Task: estimate the HSE06 result for H replacing F in cubic calcium difluoride (CaF2) (Fm-3m).
Answer: shortest H–F bond length, q = +2 1.12 Å, H off-site displacement, q = +2 1.44 Å, shortest H–Ca bond length, q = -2 2.40 Å and H off-site displacement, q = -2 2.15 Å